r²SCAN gives Co substituting for Al at the (112)[1-10] symmetric tilt grain boundary in θ-CuAl2 (solute coverage 1.21 atoms/nm²) (remark: not checked against measurements; may include another fault beside the boundary; a lower structure may exist; a lower, rearranged form isn't counted) a segregation energy from the same sort of site in bulk CuAl2 (negative if bound) at the most stable site of -1.07 eV.